According to hybrid DFT (HSE06), tetragonal Ag4Al (100) (space group I4/m) (thickness t = 9.5 Å) has a calculated band gap of 0.00 eV. According to HSE06+D3(BJ), monoclinic PtSn2Nb2S10 (space group Cm) has a calculated band gap of 0.39 eV. According to hybrid DFT (HSE06), La substituting for Sc (14-fold site) in Sc3Se (space group Pnma) (1 in 24) has a substitution energy of 0.50 eV. According to DFT (LDA), a neutral O interstitial in Mg5AgZn2 (space group Fmmm) (32-atom cell, from the pure elements) (remark: doubtful: it includes the strain energy of another functional's geometry) has a defect formation energy of -4.30 eV.